When monoclinic CuLa2RbS6 (space group C2/m) is calculated with r²SCAN+rVV10, the volume is 25 Å³ per atom. We ran r²SCAN+rVV10 on orthorhombic LiNH3Cl (space group Pmn21) and found that its volume is 12 Å³ per atom.